Computed values

PBEsol predicts that monoclinic VCrCo2Si2 [P2_1/m] has a density of 6.67 g/cm^3, an energy relative to competing phases of 50 meV per atom and a density of states at the Fermi energy of 0.46 per eV per atom.

r²SCAN+rVV10 gives monoclinic ZrSn2S4 [C2/m] an enthalpy of formation of -0.99 eV/atom.

r2SCAN predicts that trigonal CaAlGe3 [P-3m1] has a density of 4.19 g/cm^3, an energy relative to competing phases of 13 meV per atom, a cohesive energy of the solid of 3.86 eV/atom and a density of states at the Fermi energy of 0.05 per eV per atom.

r2SCAN predicts that rhombohedral ordered ScSb0.5As0.5 [R-3m] has a relative mass taken up as H2 in the first step of 1.06 %.

r2SCAN gives orthorhombic YMn2CmO3Se2 [C222] a volume per atom of 17.3 Å3/atom.

r2SCAN predicts that rhombohedral LiMnP(0001) surface [R-3m] has an ionization potential (IP) of 3.12 eV.

r²SCAN+U gives monoclinic LiCrHB2O6 [C2/c] a site magnetic moment (max.) of 1.83 Bohr magnetons, a μ_0M_s of 0.29 T and a magnetic energy difference ΔE = E_other − EFM (lowest-energy other order) of 4 meV per magnetic atom.

r2SCAN gives tetragonal Ta4Si3 [I4/mcm] an enthalpy of formation of -0.56 eV/atom.

r2SCAN predicts that hexagonal ordered MnTe0.5Se0.5 [P-6m2] has a volume per atom of 22.1 Å3/atom.

r2SCAN predicts that monoclinic AgCuZr2N2S2 [Pm] has an enthalpy of formation of -1.25 eV/atom.

r2SCAN gives trigonal Co3Se4(10-11) surface [P-31m] a specific surface energy of 0.71 J m-2.

r2SCAN gives AgCd2(PO4)2 [I4cm] a net spin moment of 0.00 μ_B/atom.